First-principles data

formula; space group; theory; result
Sc3PuS4; R-3m; DFT (r2SCAN); "Sc-3d N(EF) per eV per Sc atom 0.82; Pu-6d N(EF) per eV per Pu atom 0.22; Pu-5f N(EF) per eV per Pu atom 2.44; S-3p N(EF) per eV per S atom 0.064"
V₅MoAl₂; #115; DFT (r2SCAN); "V-3d N(EF) per eV per V atom 1.11; Mo-4d N(EF) per eV per Mo atom 0.69; Al-3p N(EF) per eV per Al atom 0.19"
CaPdZnGa; R3m; DFT (r2SCAN); "Ca-3d N(EF) per eV per Ca atom 0.44; Pd-4d N(EF) per eV per Pd atom 0.23; Zn-3d N(EF) per eV per Zn atom 0.011; Ga-4s N(EF) per eV per Ga atom 0.039; Ga-4p N(EF) per eV per Ga atom 0.87"
CaMgPt2Ga2; P-3m1; DFT (r2SCAN); "Ca-3d N(EF) per eV per Ca atom 0.28; Pt-5d N(EF) per eV per Pt atom 0.26; Ga-4s N(EF) per eV per Ga atom 0.074; Ga-4p N(EF) per eV per Ga atom 0.61"
TiTa₈W₂; #12; DFT (r2SCAN); "Ti-3d N(EF) per eV per Ti atom 1.50; Ta-5d N(EF) per eV per Ta atom 0.87; W-5d N(EF) per eV per W atom 0.53"
CoNi₈; #139; DFT (r2SCAN); "Co-3d N(EF) per eV per Co atom 0.78; Ni-3d N(EF) per eV per Ni atom 0.73"
Sc₆Rh₅In; #71; DFT (r2SCAN); "Sc-3d N(EF) per eV per Sc atom 0.35; Rh-4d N(EF) per eV per Rh atom 0.37; In-5s N(EF) per eV per In atom 0.10; In-5p N(EF) per eV per In atom 0.41"
La₂Cu₃Ge₅; #72; DFT (r2SCAN); "La-5d N(EF) per eV per La atom 0.30; La-4f N(EF) per eV per La atom 0.12; Cu-3d N(EF) per eV per Cu atom 0.10; Ge-4s N(EF) per eV per Ge atom 0.058; Ge-4p N(EF) per eV per Ge atom 0.29"
Ta5NbPt2; P-4m2; DFT (r2SCAN); "Ta-5d N(EF) per eV per Ta atom 1.13; Nb-4d N(EF) per eV per Nb atom 1.41; Pt-5d N(EF) per eV per Pt atom 0.54"
Zr2FeNi3; R-3m; DFT (r2SCAN); "Zr-4d N(EF) per eV per Zr atom 1.11; Fe-3d N(EF) per eV per Fe atom 0.63; Ni-3d N(EF) per eV per Ni atom 0.69"
hP12-WB₂; -; DFT (r2SCAN); "W-5d N(EF) per eV per W atom 0.59; B-2p N(EF) per eV per B atom 0.065"
CaCu₂Zn₃; #191; DFT (r2SCAN); "Ca-3d N(EF) per eV per Ca atom 0.55; Cu-3d N(EF) per eV per Cu atom 0.079; Zn-3d N(EF) per eV per Zn atom 0.008"
YMg3Ni2; C2/m; DFT (r2SCAN); "Y-4d N(EF) per eV per Y atom 0.72; Ni-3d N(EF) per eV per Ni atom 0.50"
YMn₃Si₂; #12; DFT (r2SCAN); "Y-4d N(EF) per eV per Y atom 0.73; Mn-3d N(EF) per eV per Mn atom 0.82; Si-3p N(EF) per eV per Si atom 0.22"
Y2Rh4Zn2B; I4/mmm; DFT (r2SCAN); "Y-4d N(EF) per eV per Y atom 0.24; Rh-4d N(EF) per eV per Rh atom 0.39; Zn-3d N(EF) per eV per Zn atom 0.021; B-2p N(EF) per eV per B atom 0.67"
Hf₄SnSi; #124; DFT (r2SCAN); "Hf-5d N(EF) per eV per Hf atom 0.47; Sn-5s N(EF) per eV per Sn atom 0.013; Sn-5p N(EF) per eV per Sn atom 0.089; Si-3p N(EF) per eV per Si atom 0.085"